Computed values

Within DFT (r2SCAN), Hg2 Li6 O1 (Fm-3m, no. 225) is found to have a net magnetic moment μ of 0.00 μ_B/atom.